At the B3LYP-D4/C-PCM with 12 explicit outer waters level, [Fe(C$_2$H$_3$O$_2$)(OH)(H$_2$O)$_4$]⁺ in aqueous solution (octahedral, sextet, ligand bound by 1 carboxyl O; ligand, in any protonation state: acetate) shows a mean coordination bond length ⟨Fe–O(carboxyl)⟩ of 2.123 Å, an average Fe–OH bond length of 1.894 Å, a mean Fe–O(water) bond distance of 2.077 Å, a number of H-bonds donated by the solute to the outer waters of 8 and a total number of HBs accepted from the outer solvating waters of 4.
According to B3LYP-D4/C-PCM with 12 explicit outer waters, aqueous-phase [Fe(C$_3$H$_2$O$_4$)(OH)(H$_2$O)$_3$] (octahedral, sextet, ligand bound by 2 carboxyl O; ligand, in any protonation state: malonate) has a mean coordination bond length ⟨Fe–O(carboxyl)⟩ of 2.008 Å, an average Fe–OH bond length of 1.925 Å, a mean Fe–O(water) bond distance of 2.098 Å, a number of H-bonds donated by the solute to the outer waters of 7 and a total number of HBs accepted from the outer solvating waters of 5.